Simulation summary

Task: estimate the r2SCAN+rVV10 and r2SCAN result for orthorhombic K2SrCdSb2 (Pmc2_1).
Answer: elastic stiffness C44 15.5 GPa, elastic stiffness C55 21.9 GPa and elastic stiffness C66 12.6 GPa

Task: estimate the DFT (r2SCAN) result for Na3B3O4(OH)4 (Cc).
Answer: elastic stiffness C11 97.4 GPa, elastic stiffness C12 35.0 GPa, elastic stiffness C13 30.1 GPa, elastic stiffness C22 94.0 GPa, elastic stiffness C23 42.1 GPa and elastic stiffness C33 51.3 GPa

Task: estimate the r2SCAN+rVV10 and r2SCAN result for tetragonal BiAlTeCl4 (I-4).
Answer: elastic stiffness C11 33.1 GPa, elastic stiffness C12 11.9 GPa, elastic stiffness C13 11.7 GPa, elastic stiffness C33 22.8 GPa, elastic stiffness C44 5.0 GPa and elastic stiffness C66 7.8 GPa

Q: What does DFT (r2SCAN) give for rhombohedral ZnIn2GeO6 (R3)?
A: The elastic stiffness C11 is 305 GPa, the elastic stiffness C12 is 149 GPa, the elastic stiffness C13 is 78.1 GPa, the elastic stiffness C33 is 204 GPa, the elastic stiffness C44 is 51.6 GPa and the elastic stiffness C14 is 20.5 GPa.